First-principles data

formula, space group, method, m_orb(Mn) for M ∥ c [μB], yttrium orbital moment m_orb for S ∥ a [μB], manganese orbital moment m_orb for S ∥ a [μB]
tetragonal Au4MnY, No. 123, r²SCAN with spin–orbit coupling, 0.007, 0.017, -0.005